We ran r²SCAN on the (110) surface of WMo2Cr (P4/mmm) (8.7 Å film) and found that its surface formation energy is 3.17 J m-2.
When Pb4SSe2Te (Cmmm) is calculated with HISS, the calculated widest DOS gap near the Fermi level EF is 0.832 eV and the calculated highest occupied to lowest unoccupied eigenvalue gap is 0.832 eV.
We ran HISS on the Al3Sc3Si2Zn (10-10) surface (P-62m, #189) (11.6 Å thick film) and found that its calculated band gap is 0.00 eV.
When CuNi2Ru (R3m, #160) is calculated with GAM (remark: doubtful: it includes the strain energy of another functional's geometry), the heat of formation is 0.17 eV/atom.